Relaxed structures from a DFT study of interstitial O near the interface of amorphous HfO2 on amorphous InGa3Zn2O8

They can include metastable forms and reference structures, such as a clean host or a free molecule. Learned potentials proposed many of the starting structures, and made any amorphous part.

A periodic cell (Ga60Hf80In20O321Zn40, charge +1, net moment 1 μB), relaxed in HSE06:
521
Lattice="11 11 0 -11 11 0 0 0 25.96" pbc="T T T"
O -4.737 8.399 0.031
O 6.217 8.379 0.037
Ga 0.893 4.849 0.177
Ga 0.86 15.853 0.163
O 0.632 1.329 0.382
O 0.627 12.357 0.399
Ga -9.204 9.365 0.552
Ga 1.805 9.386 0.573
O -6.678 10.998 0.661
O 4.286 11.017 0.656
O 4.51 16.751 0.736
O 0.478 8.121 0.844
O 0.454 19.112 0.842
O 4.511 4.844 0.885
O -0.689 5.846 0.92
O -7.569 8.46 0.904
O 3.438 8.48 0.917
O -0.744 16.847 0.947
Zn -6.162 12.908 1.005
Zn 4.768 12.912 1.006
In -1.232 2.431 1.094
O 4.429 6.12 1.059
In -1.254 13.434 1.104
O -3.241 9.93 1.309
O 7.684 9.973 1.291
O 1.814 16.513 1.647
O 1.875 5.549 1.681
O -3.805 5.846 1.714
Zn -3.688 11.804 1.702
Zn 7.292 11.869 1.674
Zn 7.04 7.934 1.77
Zn -3.913 7.957 1.791
In -1.19 9.795 1.837
In 9.768 9.806 1.8
O -3.918 16.753 1.802
O -9.938 10.383 1.944
O 1.018 10.396 1.958
Ga -6.505 9.759 2.079
Ga 4.474 9.787 2.077
Ga -9.565 12.292 2.122
Ga 1.402 12.305 2.141
O 6.242 13.626 2.143
Zn 5.702 15.581 2.088
Ga 0.496 6.771 2.233
O -7.816 13.042 2.174
O 3.151 13.034 2.196
O -4.684 13.495 2.228
Ga 0.514 17.775 2.244
O -2.042 18.768 2.314
O 0.603 3.02 2.36
O -1.957 7.761 2.375
O 0.592 14.031 2.408
In 3.469 17.757 2.444
O 9.344 11.847 2.468
O -1.657 11.876 2.517
Ga -2.129 16.639 2.528
O -2.057 3.727 2.561
Ga -2.099 5.617 2.552
O -2.043 14.748 2.579
Zn 2.629 3.856 2.707
Zn 2.592 14.848 2.706
Zn -5.088 15.362 2.787
In 3.373 6.871 2.877
O -5.781 8.059 2.863
O 5.185 8.114 2.977
O -5.222 10.985 2.981
O 5.757 11.057 2.975
O 1.731 18.844 3.121
O 1.607 7.908 3.191
O 4.206 15.898 3.37
O 4.172 4.914 3.534
O -0.385 5.771 3.531
O -7.656 10.162 3.467
O 3.309 10.174 3.454
Zn 7.582 13.879 3.629
O -0.421 16.838 3.554
Ga -9.483 9.649 3.716
Zn -6.931 11.995 3.68
Zn 4.034 12.007 3.712
Zn -3.194 13.688 3.721
Ga 1.472 9.713 3.769
Ga 0.112 4.025 3.856
Ga 0.115 15.085 3.877
O -0.669 20.627 3.926
O -0.709 9.652 3.999
O -9.815 11.767 4.078
O 1.176 11.763 4.103
O -2.788 6.037 4.319
O -2.823 17.109 4.301
Ga 6.781 10.723 4.433
In -1.942 7.949 4.512
Ga -4.256 10.625 4.464
In -0.894 11.768 4.54
In 10.103 11.782 4.499
In -1.851 18.946 4.473
O 1.832 4.106 4.602
O 1.853 15.29 4.567
Ga -5.563 7.866 4.711
O -3.896 8.869 4.693
O 7.232 8.979 4.684
Ga 5.649 8.019 4.768
O -4.46 14.708 4.825
O 8.041 12.013 4.936
O 3.472 17.892 4.882
O -0.792 2.949 5.038
O 3.174 6.759 5.042
O -2.981 11.977 4.953
O -0.814 13.976 5.031
O 6.596 14.579 5.08
Ga 3.43 16.05 5.159
Ga 3.316 4.943 5.28
O 3.69 12.938 5.301
O -7.262 12.965 5.255
Ga -3.801 16.247 5.536
Ga -3.779 5.191 5.565
O 1.621 9.359 5.628
O 1.602 20.28 5.569
O -5.095 6.438 5.722
O 5.853 6.482 5.686
O -5.12 11.216 5.971
O 5.893 11.225 5.962
In -9.069 12.302 5.99
In 1.922 12.219 6.053
Zn -5.872 13.927 6.105
Ga 2.755 19.017 6.121
Ga 2.726 8.051 6.197
Zn 5.07 13.916 6.166
O -6.433 8.688 6.334
O 4.572 8.695 6.288
O -1.259 7.896 6.465
O -1.244 18.891 6.45
O -0.198 0.322 6.551
O -0.192 11.327 6.578
Zn 0.013 9.316 6.726
Zn 0.032 20.322 6.703
Ga -0.547 3.402 6.798
Ga -3.564 12.043 6.797
Ga 7.459 12.107 6.766
Ga -0.55 14.39 6.804
O 4.06 15.529 6.827
O 4.105 4.487 6.881
Ga -6.271 10.371 7.102
Ga 4.755 10.378 7.096
O -3.079 16.18 7.236
O 1.062 2.644 7.315
O -0.446 5.144 7.306
O -3.045 5.181 7.279
O 1.058 13.64 7.307
O -0.483 16.133 7.305
Zn -5.345 7.23 7.418
Zn 5.626 7.201 7.426
O -7.978 11.02 7.365
O 3.047 10.987 7.417
O -4.647 13.353 7.507
O -1.905 2.329 7.579
Ga -1.872 6.607 7.627
O -1.897 13.319 7.588
O 6.322 13.319 7.567
Ga -1.885 17.612 7.609
O 2.041 18.424 7.704
O 2.021 7.483 7.787
O -2.67 10.737 7.787
O 8.307 10.759 7.78
O -3.598 7.644 8.228
O 7.397 7.637 8.2
Ga -1.078 11.647 8.22
Ga 9.913 11.644 8.191
Zn 0.915 5.915 8.319
Zn 0.913 16.898 8.276
O -5.202 10.433 8.577
O 5.783 10.374 8.594
In -3.309 3.605 8.683
O 0.406 9.822 8.69
In -3.297 14.608 8.668
O 0.416 20.81 8.664
Ga 4.209 4.649 8.81
Ga 7.45 9.403 8.84
Ga 4.202 15.669 8.764
O 4.54 6.648 8.905
O -6.46 6.656 8.888
Ga -3.558 9.407 8.856
Ga 2.212 10.327 8.93
Ga -8.793 10.35 8.885
Zn 1.774 2.641 9.031
Zn 1.776 13.661 9.023
O 3.768 13.876 9.149
O -0.805 6.898 9.225
Zn -5.534 12.542 9.16
Zn 5.471 12.543 9.176
O -7.218 13.852 9.173
O -0.806 17.897 9.204
Ga 2.848 18.393 9.439
Ga 2.852 7.386 9.499
O 6.008 15.635 9.55
O 2.378 5.456 9.617
O -7.533 9.184 9.554
O 3.46 9.171 9.629
O -4.977 15.63 9.573
O 2.365 16.462 9.591
Ga -0.28 8.696 10.033
O -9.038 11.775 9.975
O 1.952 11.782 9.976
O -1.102 11.994 10.045
O 9.905 11.984 10.024
Ga -0.271 19.693 10.011
O -2.061 9.322 10.13
O 8.948 9.311 10.112
O -3.827 13.049 10.056
O 7.179 13.054 10.09
In -4.684 6.634 10.191
In 6.318 6.638 10.207
O -2.138 15.164 10.429
O -2.141 4.163 10.451
O -4.588 8.836 10.466
O 6.432 8.824 10.473
O 1.329 7.824 10.626
O 1.345 18.834 10.597
Ga -1.453 5.869 10.692
Ga -6.147 9.883 10.684
Ga 4.882 9.887 10.688
Ga -1.444 16.869 10.672
O 1.109 3.145 10.758
O -6.155 11.698 10.771
O 4.831 11.705 10.76
O 1.107 14.151 10.753
Ga -2.706 11.941 11.008
Ga 8.313 11.937 11.009
Zn -10.516 11.447 11.13
Zn 0.484 11.454 11.142
O -2.864 6.862 11.168
In -7.669 12.983 11.215
In 3.319 12.994 11.204
O -2.855 17.854 11.165
Ga 1.835 4.787 11.423
Ga 1.837 15.803 11.398
Zn -3.768 14.485 11.539
Zn 7.243 14.472 11.567
O 3.533 4.01 11.696
O -0.031 5.327 11.701
Ga -3.062 8.812 11.675
Ga 7.958 8.806 11.673
O 3.528 15.015 11.69
O -0.029 16.328 11.688
O 0.091 20.598 11.847
O -5.91 6.663 11.87
O 5.072 6.677 11.873
O 0.087 9.603 11.857
In -0.721 3.147 12.039
In -0.723 14.148 12.031
O -3.321 10.692 12.201
O 7.708 10.682 12.201
O -6.496 9.354 12.385
O 4.562 9.397 12.408
Ga 4.716 5.059 12.532
Ga 1.131 8.034 12.508
O -2.647 13.112 12.483
O 8.368 13.099 12.5
Ga 4.721 16.049 12.53
Ga 1.137 19.033 12.491
O -0.008 1.29 12.814
O 2.108 6.316 12.834
O -0.015 12.297 12.823
O 2.109 17.321 12.819
O -8.181 11.944 12.928
O 2.812 11.95 12.921
O -4.777 15.121 12.963
O 6.221 15.109 12.977
Zn -5.311 8.048 13.189
Zn 5.705 8.056 13.199
O 1.279 3.72 13.332
O 1.28 14.723 13.33
O -0.408 7.406 13.421
O -3.407 8.249 13.362
O 7.61 8.238 13.361
O -0.404 18.406 13.406
Zn -0.611 10.421 13.468
Zn 10.389 10.415 13.463
Zn -7.551 10.213 13.63
Zn 3.458 10.226 13.629
O -1.288 4.196 13.819
O -1.288 15.198 13.81
Hf 0.254 5.519 13.881
Hf 0.255 16.521 13.867
Hf 1.563 1.938 14.1
O 2.114 8.618 14.057
Hf -3.585 11.796 14.083
Hf 7.424 11.797 14.091
Hf 1.565 12.947 14.099
O 2.104 19.611 14.061
O 4.306 5.239 14.378
O 4.301 16.237 14.375
Zn -2.081 7.471 14.525
Zn -2.079 18.452 14.531
Hf 3.183 6.92 14.712
O -2.072 10.681 14.723
O 8.934 10.678 14.73
O -5.265 13.021 14.704
O 5.737 13.021 14.716
Hf 3.179 17.917 14.708
O -6.081 7.932 14.969
O 4.924 7.934 14.972
Hf -5.245 15.013 15.03
Hf 5.743 15.012 15.046
O -10.459 10.794 15.058
O 0.536 10.794 15.063
O -4.872 10.608 15.263
O 6.132 10.614 15.272
O -2.526 13.129 15.328
O 8.48 13.125 15.339
O 1.666 5.673 15.373
O 1.662 16.671 15.364
O -7.698 10.57 15.528
O 3.304 10.577 15.529
O -7.968 13.434 15.49
O 3.029 13.435 15.5
O -3.666 5.046 15.603
O -0.915 5.938 15.626
O -3.657 16.051 15.586
O -0.917 16.94 15.613
O 0.405 2.196 15.755
Hf -1.858 4.08 15.816
O 0.398 13.2 15.752
Hf -1.852 15.077 15.807
Hf -9.428 9.446 16.146
Hf -1.057 11.846 16.101
Hf 9.951 11.843 16.108
Hf -6.394 11.976 16.101
Hf 4.604 11.982 16.112
O -3.038 7.887 16.154
Hf 1.576 9.454 16.151
O -3.047 18.872 16.165
Hf -4.832 8.846 16.425
Hf 6.169 8.856 16.428
O 2.707 7.675 16.598
O 2.703 18.664 16.6
O 0.001 8.104 16.717
O -0.004 19.101 16.71
O 5.412 14.942 17.034
O -5.574 14.957 17.02
Hf 1.837 2.985 17.145
O -0.036 4.107 17.069
Hf 0.683 6.194 17.086
Hf 1.827 13.983 17.15
O -0.039 15.115 17.064
Hf 0.684 17.195 17.078
O -0.901 10.38 17.499
O 10.114 10.372 17.498
O -5.511 7.172 17.551
O 5.484 7.184 17.55
O -5.046 12.189 17.599
O 5.943 12.199 17.615
O -2.551 4.26 17.728
Hf -1.862 8.482 17.745
O -2.551 15.282 17.72
Hf -1.863 19.486 17.741
Hf -4.148 5.605 17.809
Hf -4.14 16.629 17.79
O -1.469 1.817 17.889
O -6.055 9.694 17.923
O -3.513 9.676 17.899
O 4.947 9.705 17.923
O 7.493 9.691 17.898
O -8.838 10.062 17.891
O 2.162 10.079 17.892
O -1.472 12.84 17.873
O -7.488 12.86 17.866
O 3.494 12.871 17.886
O 2.184 4.826 18.012
O 2.174 15.822 18.013
Hf -7.316 8.07 18.433
Hf 3.681 8.084 18.426
O 1.071 1.76 18.54
O 1.046 12.761 18.55
O -2.753 6.829 18.682
O -2.762 17.847 18.695
Hf -5.705 13.835 18.766
Hf 5.273 13.831 18.8
Hf -0.938 3.632 18.908
O -0.236 5.747 18.924
Hf -0.944 14.655 18.904
O -0.247 16.764 18.916
O 1.661 7.499 18.995
O 1.657 18.506 18.993
Hf -4.589 10.917 19.199
Hf 6.396 10.927 19.206
Hf -0.925 11.426 19.24
Hf 10.053 11.393 19.256
Hf -8.332 11.484 19.286
Hf 2.663 11.494 19.311
O 6.092 15.74 19.432
O -4.9 15.764 19.419
O -0.863 8.408 19.55
O -0.875 19.434 19.553
O 3.851 6.468 19.671
O 3.833 17.438 19.667
O -4.082 13.094 19.782
O 6.905 13.082 19.801
Hf 1.784 5.604 19.921
Hf 1.777 16.617 19.921
O -6.368 11.919 19.973
O 4.618 11.93 19.985
O -7.741 9.402 20.093
O 3.258 9.419 20.087
O -2.634 10.794 20.104
O 8.342 10.788 20.126
O -10.23 10.773 20.163
O 0.77 10.768 20.166
O 0.745 3.875 20.319
O -2.126 4.507 20.288
O 0.729 14.893 20.323
O -2.131 15.531 20.289
O -1.113 2.056 20.448
Hf -1.539 6.49 20.449
O -1.133 13.081 20.448
O -6.821 14.439 20.357
O 4.181 14.444 20.427
Hf 0.959 8.756 20.511
Hf -1.546 17.508 20.454
Hf 0.969 19.762 20.507
O -4.862 9.742 20.92
O 6.126 9.723 20.92
Hf 4.759 5.315 21.126
O -8.626 12.567 21.11
O 2.35 12.6 21.126
Hf 4.73 16.326 21.182
O 0.413 6.77 21.284
O -2.944 7.677 21.323
Hf -3.4 14.257 21.269
Hf 7.575 14.27 21.276
O 0.401 17.792 21.274
O -2.971 18.661 21.357
Hf 0.576 2.256 21.513
Hf 0.552 13.289 21.532
O 2.675 5.584 21.743
O 2.649 16.602 21.748
Hf 4.362 9.055 21.841
Hf -2.906 9.623 21.793
Hf 8.077 9.612 21.807
Hf -6.632 9.041 21.866
O -0.735 9.454 21.932
Hf -6.759 12.954 21.906
O -0.761 20.465 21.929
O -4.375 4.915 21.984
O -5.718 7.181 22.014
Hf 4.201 13.014 21.979
O -4.37 15.905 21.999
O 5.258 7.156 22.085
O 2.29 8.416 22.132
O 2.27 19.443 22.152
O -1.875 5.722 22.508
O -6.759 10.956 22.523
O 4.222 10.971 22.513
O -4.751 13.115 22.473
O 6.208 13.156 22.509
O -1.878 16.739 22.524
O -6.746 14.907 22.767
O -2.317 2.798 22.911
O -2.284 13.799 22.901
O 4.23 14.977 22.894
Hf -3.768 6.68 22.954
Hf -3.781 17.662 22.984
O 0.48 3.436 23.112
Hf 1.64 6.747 23.065
O 0.473 14.468 23.133
Hf 1.619 17.773 23.076
O 0.423 0.909 23.226
O 0.42 11.935 23.238
O -3.839 8.716 23.461
O 7.136 8.697 23.496
O 8.637 10.729 23.488
O -2.338 10.754 23.475
Hf -0.34 10.145 23.728
Hf -0.369 21.139 23.729
Hf -1.317 4.333 23.832
Hf -1.343 15.347 23.854
O 0.379 8.211 23.971
O -6.733 8.932 24.018
O 4.225 8.97 23.986
O -7.821 12.735 24.009
O 3.156 12.734 24.005
O 0.308 19.206 23.981
Hf -3.859 13.141 24.371
Hf 7.096 13.229 24.401
O 3.088 17.363 24.412
O 0.31 5.78 24.482
O -5.218 5.973 24.471
O 3.095 6.293 24.462
O 0.285 16.795 24.511
Hf 4.14 4.338 24.623
O 5.686 5.892 24.626
Hf -7.052 10.877 24.564
Hf 3.917 10.918 24.554
Hf 1.271 2.151 24.659
O -4.887 11.273 24.682
O 6.074 11.324 24.694
Hf 1.258 13.179 24.672
O -2.559 6.705 24.762
Hf 4.134 15.492 24.773
O -2.614 17.613 24.809
O -2.976 3.981 24.994
O -9.048 10.317 24.971
O 1.934 10.336 24.983
O -2.988 14.918 25.003
Hf -3.487 9.903 25.132
Hf 7.466 9.936 25.139
Hf 4.556 7.538 25.265
O -5.564 13.906 25.311
O 2.322 3.814 25.431
Hf -0.788 7.354 25.369
Hf -6.379 7.464 25.354
O 5.413 14.019 25.406
Hf -0.852 18.348 25.396
O -0.318 3.496 25.52
O -1.385 9.414 25.468
O -0.339 14.501 25.532
O 2.32 14.824 25.46
O -1.433 20.411 25.494
Zn -3.771 5.521 25.8
O -2.755 12.301 25.9
O 8.221 12.348 25.882
Zn -3.818 16.387 25.89
